First-principles data

| formula | symmetry | functional | heat of formation [eV per atom] |
|---|---|---|---|
| Al₂In₄P₃Sb₃ | P3m1, no. 156 | PBEsol | -0.14 |